First-principles data

Calculations on CsTlSiSe2S (C2/m) with r²SCAN+rVV10 shifted to the HSE06 gap yield an optical absorption edge at 1 μm⁻¹ (direct transitions only) of 3.26 eV, a calculated E_onset − Eg of 0.19 eV, an optical absorption edge at 10 μm⁻¹ (direct transitions only) of 3.44 eV, an absorption coefficient at 589 nm from direct transitions of 0.00 per μm and a theoretical maximum power conversion efficiency of a 0.5 μm thick solar cell from direct absorption of 2.3 %.
With DFT (r2SCAN), we obtain for cubic Ba₈Y₃Pt₄O₁₈ (Pm-3m, No. 221) a magnetization M of 0.03 μ_B/atom.
With r²SCAN+rVV10 shifted to the HSE06 gap, we obtain for tetragonal AuIn₅Se₈ (P-42m, No. 111) a calculated E_onset − Eg of 0.10 eV, an optical absorption edge at 10 μm⁻¹ (direct transitions only) of 2.32 eV, an absorption coefficient at 589 nm from direct transitions of 6.6 per μm and a theoretical maximum power conversion efficiency of a 0.5 μm thick solar cell from direct absorption of 26.7 %.
Calculations on orthorhombic LaNiSn (Pnma, No. 62) with DFT (r2SCAN) yield an average net Bader charge per La atom of 1.32 e, an average net Bader charge per Ni atom of -0.70 e and an average net Bader charge per Sn atom of -0.62 e.
Calculations on rhombohedral CoPdSi₄ (R-3m, No. 166) with DFT (r2SCAN) yield an elastic stiffness constant C11 of 245 GPa, an elastic stiffness constant C12 of 112 GPa, an elastic stiffness constant C13 of 138 GPa, an elastic stiffness constant C33 of 217 GPa, an elastic stiffness constant C44 of 55.6 GPa and an elastic stiffness constant C14 of -30.1 GPa.
Calculations on SrCa7Mn7CrO21 (P1) with r²SCAN+U yield a Cr–O nearest-neighbor distance of 1.73 Å, a Mn–O nearest-neighbor distance of 1.90 Å, a Ca–O nearest-neighbor distance of 2.28 Å and a Sr–O nearest-neighbor distance of 2.49 Å.
With DFT (r2SCAN), we obtain for tetragonal AgAu₂Zn₅ (I4/mmm, No. 139) a Bader volume averaged over Ag sites of 17.6 Å³, a Bader volume averaged over Au sites of 20.3 Å³ and a Bader volume averaged over Zn sites of 12.8 Å³.
With DFT (r2SCAN), we obtain for tetragonal Au₂Zn₂Bi (I4/mmm, No. 139) an average net Bader charge per Au atom of -0.76 e, an average net Bader charge per Zn atom of 0.49 e and an average net Bader charge per Bi atom of 0.53 e.
With DFT (r2SCAN), we obtain for monoclinic Ba₃P₃N₇ (P2/c, No. 13) a calculated logarithmic volume derivative of the minimum direct bandgap of -2.47 eV and a bulk modulus B of 94.3 GPa.
With r²SCAN+rVV10 shifted to the HSE06 gap, we obtain for Bi2IrSe4Cl (C2/m) a calculated E_onset − Eg of 0.27 eV, an optical absorption edge at 10 μm⁻¹ (direct transitions only) of 1.83 eV, an absorption coefficient at 589 nm from direct transitions of 21 per μm and a theoretical maximum power conversion efficiency of a 0.5 μm thick solar cell from direct absorption of 26.0 %.
Calculations on ZrTi2Al4 (I4/mmm) with DFT (r2SCAN) yield a shear modulus of 80.5 GPa, a modulus of elasticity in tension of 197 GPa, a Poisson's ratio ν of 0.22, a density ρ of 4.07 g/cm^3, a bulk modulus B of 117 GPa and a universal anisotropy index A^U of 0.37.
Calculations on monoclinic KUBS₄ (P2₁/m, No. 11) with DFT (r2SCAN) yield a per-atom electron population of the occupied S(3p) states of 4.5 and a VBM-referenced center of mass of the occupied S 3p partial DOS of -2.86 eV.